Formula & Symmetry & Case & Method & Remark & Result \\
\hline
the gas-phase reaction Ir(MeCp)(CO)2 + NH3 → Ir(NH2)(CO)2 + MeCpH & - & - & ωB97M-V//PBE0-D3(BJ) & not checked against measurements & ΔH$_{rxn}$ at 298 K 165.2 kJ mol⁻¹; free energy change ΔG for the reaction at 298 K, 1 bar 157 kJ mol⁻¹; free energy change ΔG for the reaction at 500 K, 1 bar 150 kJ mol⁻¹; free energy change ΔG for the reaction at 700 K, 1 bar 143 kJ mol⁻¹ \\
unsupported 8-cation-layer (111) slab cleaved from ferroelectric o-HfO$_{2}$ (Pca21) & - & polar axis ∥ c, uncapped, with in-plane lattice relaxation, areas quoted as cut & r2SCAN+rVV10 & not checked against measurements & cation layer 7 effective coordination number (layers numbered from the +P face) 6.7; cation layer 8 effective coordination number (layers numbered from the +P face) 5.7 \\
gas-phase reaction AlMe2(OiPr) → AlMe(OiPr) + Me & - & - & PBE0-D3(BJ) & not checked against measurements & BDE_298 331.9 kJ mol⁻¹; ΔrS(298 K, 1 bar) 152 J/(mol K) \\
Ir(111) slab with a p(2×2) array of O adatoms in threefold fcc positions (¼ monolayer) & - & surface Ir atom (bonded to H, O and 9 Ir; 1.2 Å below the adsorbate-free surface's top heavy atom) beside reacted B2H6 (split into B2H4 (on Ir and O) and 2 × H (on Ir)), 0.98 nm⁻² coverage & RPBE ΔSCF on r2SCAN+rVV10 geometries & its lab check passed, but had no case like this; other products may be lower & Ir 4f7/2 BE (vs. E$_{F}$, one-point calibration to experiment) 60.64 eV; Ir 4f7/2 CLS relative to the substrate component -0.17 eV \\
amorphous InGaZnO4 (cooled at 270 K/ps) & - & O atom (bonded to 1 In, 1 Ga and 1 Zn; 3.34 Å from the defect) at interstitial H (charge +1; as a hydroxyl; nearest metals In at 2.4 Å, In at 2.6 Å, Zn at 2.8 Å, Zn at 2.8 Å and Ga at 2.8 Å) & HSE06 on r2SCAN geometries & such values missed their lab check; a learned potential made the glass & ¹⁷O quadrupolar coupling constant C_Q 5.66 MHz \\
Sc at the symmetric tilt GB in hcp Ru with boundary plane (10$\bar{1}$1) and tilt axis [1$\bar{2}$10] & - & Ru-site substitution, solute areal density 7.6 nm⁻² & r2SCAN + Landauer transport & this method missed its lab check on pure metals' clean boundaries; may not be converged & change in specific resistance relative to the clean grain boundary 0.678 fΩ m²; area-normalized resistance 0.963 fΩ m²; average probability of electron reflection 61.0 %; ballistic Landauer conductance per unit area 0.6338 ×10¹⁵ S/m² \\
breithauptite (NiSb) & P63/mmc & - & LAK & not checked against measurements & G/A (ballistic) across (0001) 0.764 ×10¹⁵ S/m²; G/A (ballistic) across (10$\bar{1}$0) 0.724 ×10¹⁵ S/m²; G/A (ballistic) across (11$\bar{2}$0) 0.726 ×10¹⁵ S/m²; G/A (ballistic) across (10$\bar{1}$1) 0.703 ×10¹⁵ S/m²; ballistic conductance per area, mean over all planes 0.711 ×10¹⁵ S/m² \\
ScGe2 & Cmcm & (101) top surface, current in that plane and perpendicular to [10-1], single crystal with fully diffuse surfaces & r2SCAN + a Boltzmann size-effect model & not checked against measurements; its bulk resistivity comes from a calculation that missed its lab check & electrical resistivity as a 5 nm thin film at 295 K 53.9 μΩ-cm; electrical resistivity as a 10 nm thin film at 295 K 42.3 μΩ-cm; electrical resistivity as a 20 nm thin film at 295 K 36.4 μΩ-cm \\
product complex of the gas-phase reaction HfCpCl3 + Si(OSiH3)3 → HfCpCl2 + SiCl(OSiH3)3 & - & doublet; second reactant: a molecular model of an E′ centre, which is a threefold Si with an unpaired electron; surface modeled: silica & r2SCAN-D4//ωB97X-D3(BJ) & not checked against measurements; strong spin-orbit coupling is left out & relative enthalpy ΔH at 298 K (isolated reactants taken as zero) -38.2 kJ mol⁻¹ \\
aqueous cleavage of the Si-N bond of Si(NH2)2-NH in the ring Si(NH2)2NH(SiH2NH)2 (a cluster model of silicon nitride) by F⁻ & - & 3 extra explicit H2O, [etchant] = 1 M, associative pathway & ωB97M-V/C-PCM//B3LYP-D4 & this method missed its lab check; ωB97M-V's Si-N barriers are far below those from measured etch rates & activation free energy at 25 °C (largest rise from the reactants or any earlier minimum) 83.4 kJ mol⁻¹; log10 k (Eyring, per bond, k in s⁻¹, 25 °C, 1 M etchant) -1.8 \\
aqueous [Sb(C$_{6}$H$_{4}$O$_{2}$)(OH)$_{2}$]⁻ ion & - & seesaw, singlet, ligand bound by 2 phenolic O; ligand, in any protonation state: catecholate & B3LYP-D4/C-PCM with 12 explicit outer waters & - & mean bond length from Sb to the ligand's phenolic O 2.191 Å; average antimony–hydroxide bond distance 2.067 angstrom; number of solute–H···OH₂ hydrogen bonds to the outer waters 2; n$_{HB}$ accepted from outer-shell waters 7 \\
Si(100)-(2×1), with one H on each dimer atom & - & surface Si atom (bonded to H and 2 Si, and to O of the adsorbate; 0.1 Å above the adsorbate-free surface's top heavy atom; one of 2 alike) beside reacted H2O2 (split into O (on Si) and H2O (with no bond to the surface)), coverage 0.85 per nm² & r2SCAN ΔSCF on r2SCAN+rVV10 geometries & other products may be lower & Si 2p3/2 binding energy (referenced to the vacuum level of the adsorbate-free surface, calibrated to one measured line) 105.10 eV; Si 2p3/2 CLS relative to the substrate component 1.25 eV; Si 2p3/2 BE shift from the substrate line (initial-state part only) 0.59 eV; ΔBE_final(Si 2p3/2) vs. substrate peak 0.66 eV \\
amorphous In-Ga-Zn oxide (In:Ga:Zn = 3:2:1) & - & In atom (bonded to 5 O at 2.06 to 2.30 Å), defect-free, quenched sample 2 & LAK on r2SCAN geometries & such values missed their lab check, which had only other elements; a learned potential made the glass & ¹¹⁵In C_Q 340 MHz \\
a-InGaZnO (In:Ga:Zn = 1:3:6) & - & O atom (bonded to 1 Ga and 3 Zn at 1.83 to 2.48 Å), no defects, quench #1 & r2SCAN with semicore states & such values missed their lab check; a learned potential made the glass & ¹⁷O quadrupolar coupling constant C_Q 3.76 MHz \\
TiN(111), with a full layer of O in the places of the next N, and H on one O in three & - & (cyclopentadienyl)trimethoxohafnium adsorbed, 0.93 nm² cell, gas at 10 Pa & transition-state theory on rev-vdW-DF2//r2SCAN+rVV10 & not checked against measurements; crowded by its periodic images & log10 of the equilibrium fractional coverage by the intact molecule at 250 °C, ignoring reactions -5.0 \\
clean copper (111) surface & - & inhibitor layer of diethyl sulfide (bound by Et2S → C4H9S* + ½ H2), 1.48 nm² periodic slab model & optB88-vdW//r2SCAN+rVV10 & r2SCAN+rVV10 missed its lab check on layers' densities and losses & reaction energy per molecule for raising the grafting density from 0 to 0.7 nm⁻² -0.04 eV; reaction energy per molecule for raising the grafting density from 0.7 to 1.3 nm⁻² -0.17 eV; reaction energy per molecule for raising the grafting density from 1.3 to 2 nm⁻² -0.10 eV \\
isolated Mg⁰–Hf⁰ atom pair & - & energetically lowest electronic state obtained & scalar-relativistic r2SCAN & - & highest occupied molecular orbital (HOMO) energy at r = 2 Å -3.58 eV; highest occupied molecular orbital (HOMO) energy at r = 2.2 Å -3.41 eV; highest occupied molecular orbital (HOMO) energy at r = 2.4 Å -3.92 eV; highest occupied molecular orbital (HOMO) energy at r = 2.6 Å -3.99 eV; highest occupied molecular orbital (HOMO) energy at r = 2.8 Å -4.04 eV \\
aqueous equilibrium [Sc(H2O)7]³⁺ + NH3 ⇌ [Sc(NH3)(H2O)7]³⁺ & - & - & PBE0-D3(BJ)/SMD//B3LYP-D4 with 12 explicit outer waters & the same calculation in ωB97M-V/SMD missed its lab check; the method's mean absolute error on like measurements is 2.2 log units & log10 of the stability constant at 25 °C -0.2 \\
Zr (zirconium) & P6$_{3}$/mmc & coherent twin interface on the (10$\bar{1}$1) plane & RPBE on r2SCAN geometries & not checked against measurements & planar fault energy 111 mJ/m² \\
free pair of neutral nitrogen atoms & - & head-on approach along the lowest potential curve found, at the stated c.m. energy & scalar-relativistic LDA & not checked against measurements & r$_{min}$ at 1 eV 0.810 angstrom; r$_{min}$ at 3 eV 0.795 angstrom; r$_{min}$ at 10 eV 0.752 angstrom; r$_{min}$ at 30 eV 0.673 angstrom; r$_{min}$ at 100 eV 0.540 angstrom; r$_{min}$ at 300 eV 0.3836 angstrom \\
the reaction Ta((CH3)3CNH)(NH2)* → Ta((CH3)3CNH)(NH)* + H* on N-terminated ε-TaN(10-11) & - & - & r2SCAN+rVV10//rev-vdW-DF2 & the same calculation in rev-vdW-DF2 missed its lab check & transition-state energy relative to the adsorbed reactant 1.01 eV \\
reaction Ni(iPr-amd)2(g) + 2 SiH4(g) → NiSi2(s) + 2 CH3CH(CH3)NCCH2(g) + 2 CH3CN(g) + C2H2(g) + 8 H2(g) & - & iPr-amd: N,N'-diisopropylacetamidinate & RPBE//rev-vdW-DF2 & this method missed its lab check, putting depositions too far uphill & electronic contribution to the reaction energy 5.58 eV; free energy of reaction, ΔG$_{r}$, at 200 °C and a partial pressure of 1 bar for each gas -2.71 eV; free energy of reaction, ΔG$_{r}$, at 300 °C and a partial pressure of 1 bar for each gas -4.14 eV; free energy of reaction, ΔG$_{r}$, at 400 °C and a partial pressure of 1 bar for each gas -5.59 eV \\
one Ir atom on a free-standing 1H-WSe$_{2}$ sheet with an isolated W vacancy & - & transition-state structure for through-plane migration across the sheet & r2SCAN+rVV10 & - & z (mid-plane of the sheet = 0) 2.12 angstrom; Q$_{B}$(Ir) 0.03 e; m$_{Hirshfeld}$(Ir) 0.50 μ_B; total spin magnetic moment 3 μ_B; shortest Ir-Se distance 2.29 angstrom; deformation energy, E$_{def}$, of the 2D sheet 0.79 eV \\
the aqueous cleavage of the Si-O bond of Si(CH3)3-OSiH3 (a cluster model of a low-k organosilicate) by OH⁻ & - & 3 further explicit waters, etchant at 1 mol/L, associative path & PBE0-D3(BJ)/SMD//B3LYP-D4 & this method missed its lab check & activation free energy at 25 °C (largest rise from the reactants or any earlier minimum) 77.8 kJ mol⁻¹; log10 k (Eyring, per bond, k in s⁻¹, 25 °C, 1 M etchant) -0.8 \\
unsupported 4-cation-layer (011) slab cleaved from ferroelectric o-ZrO$_{2}$ (Pca21) & - & P$_{s}$ along c, 1 × (OH⁻ on the + face, H⁺ on the − face) adsorbed per cell of area 38 Å² & one-shot HSE06 on r2SCAN+rVV10 orbitals and geometries & not checked against measurements; sensitive to the arrangement of H; the k-mesh can miss a band edge & electron affinity χ of the positively poled surface, referenced to the bulk conduction band minimum 2.30 eV; E$_{ea}$ relative to the bulk conduction-band edge (negatively polarised face) 1.26 eV \\
a-InGaZnO (In:Ga:Zn = 2:1:3) & - & O atom (of those within 4 Å) whose 1s level changes most at an O vacancy (charge 0) & LAK ΔSCF on r2SCAN geometries & not checked against measurements; a learned potential made the glass; some sites may ionize in a larger cell; some sites include a lasting rearrangement of the glass & avg. ΔBE(O 1s) (8 sites, vs. mean O BE of the defect-free film) -0.26 eV; shift in O 1s core-electron binding energy (ΔCEBE) from the O average of the film without defects, minimum of 8 sites -1.11 eV; XPS binding-energy shift of O 1s from the oxygen average in the defect-free film (highest value among 8 sites) 0.26 eV; O 1s XPS BE shift variability between sites (1 SD, n = 8) 0.46 eV \\
H_i near the Al$_{2}$O$_{3}$/GaN(0001) interface & - & z = 0.8 Å into the GaN from interface 2, GaN N face (000$\bar{1}$) against Al$_{2}$O$_{3}$, coordination 1 N (q = +1) and 3 Al (q = -1) & hybrid DFT (HSE06) & one site in one model; its depth differs with its charge & net spin moment of the cell at charge -1 0.00 μ_B; nearest-neighbour distance of the H atom (H–Al), q = -1 1.634 angstrom; intrinsic atomic orbital charge, H atom, q = -1 -0.31 e \\
4H-silicon carbide & - & vacancy-assisted diffusion of substitutional P on Si sites, path: the lowest for long-range travel within one plane, charge -2 & DFT (PBEsol) & not checked against measurements & E$_{mig}$ 3.00 eV \\
isolated Cu atom on substrate-free 1H-WSe$_{2}$ single layer with a through-thickness Se divacancy, one Se atom missing from each face at the same lateral site & - & - & r2SCAN+rVV10 & this method missed its lab check & E$_{sheet}$ + E$_{free}$ atom − E$_{sheet}$+atom at the most stable site 2.94 eV; transition-state energy relative to the isolated atom, for passage through the sheet -0.59 eV; most favorable site energy measured from bulk copper 1.20 eV; transition-state energy for passing through the sheet, relative to bulk Cu 3.55 eV; energy change from an adatom on the pristine sheet to the most stable site -1.61 eV; energy of the penetration transition state referenced to the adatom on the pristine sheet 0.74 eV \\
reaction Mo(CH2CHCH2)Cp(CO)2* + O* → Mo(CH2CHCH2)(CO)2* + cyclo[CH(O)CHCHCHCH]* on Mo(321) & - & - & harmonic transition-state theory on rev-vdW-DF2 & this method missed its lab check on barriers; the barrier may be far too high, as the path may not begin at the reactant's lowest pose; only an estimate, as no saddle converged & log10(k$_{f}$/s⁻¹) at 200 °C, per site at unit coverages -29.3; log10(k$_{f}$/s⁻¹) at 300 °C, per site at unit coverages -21.7; log10(k$_{f}$/s⁻¹) at 400 °C, per site at unit coverages -16.4; log10 of the site-normalized backward rate constant in s⁻¹ at unit coverages, 300 °C -17.5 \\
reaction SiH2SiH2* → 2 SiH2* on Si/Ti-terminated C54-TiSi2(131) (axes a < b < c) & - & - & RPBE//rev-vdW-DF2 & the saddle has no imaginary mode on a rigid slab; the barrier may be too low, as DFT didn't follow the whole path & transition-state energy relative to the adsorbed reactant 0.26 eV \\
bcc Mo(110) with a thin Si$_{3}$N$_{4}$ capping layer made by melt-quenching & - & overlayer of 50 atoms/nm², configurational average (n = 2), 112 Å² surface supercell & LAK + Boltzmann transport & the same calculation in r2SCAN missed its lab check; a learned potential made the layer & 1 − p, with p the Fuchs specularity parameter (0 for specular reflection) 0.734; surface-scattering contribution to the resistivity–thickness product per surface, thick-film limit, averaged over current directions 7.99 μΩ cm nm; dρ/d(1/t) per surface in the thick-film limit, J ∥ [001] 9.70 μΩ cm nm; dρ/d(1/t) per surface in the thick-film limit, J ∥ [1$\bar{1}$0] 6.28 μΩ cm nm \\